{"compound": "ordered AlP0.4As0.4Sb0.2", "space_group": "Imm2, orthorhombic", "system": "neutral Sb self-interstitial, 30-atom simulation cell, with respect to the elemental phases", "method": "r2SCAN", "formation energy E_f [eV]": 4.20}
{"compound": "zirconium dioxide (ZrO2)", "space_group": "Ccce, orthorhombic", "system": "N replacing O, 25% N-doped, under -3.6% (110) epitaxial strain", "method": "revTPSS", "total spin moment per cell [μ_B]": 0.987, "maximum site-projected spin moment [μ_B]": 0.458}
{"compound": "Br2Na4O (001)", "space_group": "I4/mmm, tetragonal", "system": "thickness t = 7.3 Å", "method": "PET-OMAD-S (machine-learned potential)", "surface energy per unit area [J/m²]": 0.17}
{"compound": "cesium strontium iodide (CsSrI3)", "space_group": "P1, triclinic", "method": "PBEsol", "CBM effective mass [m_e]": 0.33}
{"compound": "alpha-quartz SiO2", "space_group": "P3221", "system": "(0001) surface, 9.1 Å film", "method": "PBEsol", "E_vac − E_CBM [eV]": 4.69, "experiment": "SiO2 (phase not stated): electron affinity = 0.9 eV"}
{"compound": "CaAl2Si2-type As2BaCd2 (10-11)", "system": "thickness t = 10.4 Å", "method": "r2SCAN", "ionization potential [eV]": 4.57}
{"compound": "B4CrFe8MnSi2", "space_group": "I4/m, tetragonal", "method": "PBEsol", "ΔHf [eV/atom]": -0.41}
{"compound": "indium (In)", "system": "(001) surface slab, ≈11 Å thick, In → Al substitution at the outermost In sites", "method": "PBEsol", "remark": "doubtful", "work function φ [eV]": 4.37}